Calculated properties

compound & case & functional & remark & longitudinal force constant ΦL(Zn–N) for the 3 N atoms nearest to Zn [eV/Å²] & longitudinal force constant ΦL(Zn–Si) for the 3 Si atoms nearest to Zn [eV/Å²] \\
\hline
beta-trisilicon tetranitride & zinc in an interstitial position, zero net charge & GGA-PBEsol & rough, as an atom is too loosely held to be harmonic & 1.1 & 2.1 \\